First-principles data

According to rev-vdW-DF2, the reaction MoH2(EtCp)2* + O* → MoH2(cyclo[C(CH2CH2)CHCHCHCH])(EtCp)* + OH* on Mo(110) (remark: this method missed its lab check) has an activation barrier from reactants adsorbed at infinite separation of 2.28 eV.